First-principles data

Task: estimate the r²SCAN+rVV10 result for Nb2PdTe6 in No. 12.
Answer: atomic volume 27.3 Å³/atom

Task: estimate the DFT (r2SCAN) result for Bi6GaO12 in No. 148.
Answer: atomic volume 14.5 Å³/atom

Task: estimate the DFT (r2SCAN) result for ZrCo3Si2 in No. 12.
Answer: atomic volume 12.8 Å³/atom

Q: What does DFT (r2SCAN) give for Nb2GaC MAX phase in P63/mmc?
A: The atomic volume is 14.5 Å³/atom.